Calculated properties

Within a mean-field microkinetic model on optB88-vdW//rev-vdW-DF2 (worse than guessing on published processes), thermal ALD of Rh on Rh(211) from Rh(EtCp)(cod), then NH3 (doses: 10 Pa for 2 s then 100 Pa for 10 s, with 5 s purges, cod: 1,5-cyclooctadiene) (remark: this model missed its lab check; every site acts as a step edge in the model; the precursor already loosens a ligand as it lands; the model has no sink for the precursor's carbon, so any that stays limits growth; no growth of Rh, with solid C favoured; that may be false, as this functional puts deposition too far uphill) is found to have a net GPC (Rh, 100 °C) of 0.00 atoms/nm² and a net GPC (Rh, 200 °C) of 0.00 atoms/nm².